Simulation summary

## Ga₃AlSe₃S (space group P3m1, trigonal)
rev-vdW-DF2 results
mean atomic volume: 24.1 Å³/atom

## Sc₂TaN₃O (space group Immm, orthorhombic)
r²SCAN results
remark: doubtful
hole effective mass (harmonic mean over directions): 0.628 m₀

## BaIn6Al2 (space group P4/mmm)
HSE06 results
remark: doubtful
average DOS within approximately ±0.2 eV of the Fermi level: 0.499 states/eV per atom

## scandium indium silicide ScInSi₂ (space group P3̄m1, trigonal)
HSE06 results
average DOS within approximately ±0.2 eV of the Fermi level: 0.223 states/eV per atom

## lanthanum gold zinc arsenide LaAuZnAs₂ (space group P3m1, trigonal)
PET-OMat-S (machine-learned potential) results
C11: 121.2 GPa
C12: 42.12 GPa
C13: 26.36 GPa
C33: 91.09 GPa
C44: -4.73 GPa

## Sr2ScRuO6 (space group P4/mmm), P4/mmm order with 33% unlike pairs
GGA-PBEsol results
average DOS within approximately ±0.4 eV of the Fermi level: 0.560 states/eV per atom
energy per atom referenced to the Fm3̄m atomic arrangement: 106.4 meV/atom

## Hf3Zr2CrN6 (space group P2/m)
PET-OMat-S (machine-learned potential) results
formation energy: -1.56 eV per atom

## Nb₅C₄N (space group R3̄m, rhombohedral)
MACE-MPA-0 (machine-learned potential) results
C44: 152.9 GPa
ν_H: 0.314
isotropic aggregate V_P: 8.101 km/s
shear sound speed (polycrystalline): 4.216 km/s
θ_D^el: 625.5 K

## HfS (hafnium monosulfide) (space group P6₃/mmc, hexagonal)
GGA-PBEsol results
average DOS within approximately ±0.2 eV of the Fermi level: 0.294 states/eV per atom
mean carrier speed at the Fermi energy: 5.058 10⁵ m/s
Hill shear modulus: 103.6 GPa
Young's modulus (Voigt–Reuss–Hill average): 256.8 GPa
C11: 247.5 GPa
C12: 124.5 GPa

## hafnium titanium tin sulfide Hf₂Ti₂SnS₁₀ (space group C2/m, monoclinic), pressurized to 4 GPa
SCAN+rVV10 results
computed E_g^dir: 0.547 eV

## InSbF₆ (space group C2/m, monoclinic), uniaxial strain ε = +3% along [100]
GGA-PBEsol results
remark: doubtful
electron effective mass m*: 0.53 m₀

## TiNb₃Ga₄ intermetallic (space group Pmm2, orthorhombic), +2% isotropic strain within the (001) plane
HSE06 results
average DOS within approximately ±0.2 eV of the Fermi level: 0.337 states/eV per atom